DFT results

Compound & Symmetry & Case & Method & Result \\
\hline
Al2NiRh & P4/mmm & biaxially strained by -2.4% in the (001) plane & GGA-PBEsol & calculated bandgap energy 0.00 eV \\
ordered Ta0.2Nb0.8N & Amm2 & biaxially strained by +1.6% in the (001) plane & GGA-PBEsol & DOS near E_F (about ±0.2 eV) 0.088 states/eV per atom; E_strain 11.83 meV atom⁻¹; ⟨σ_∥⟩ (tension positive) 11.36 GPa \\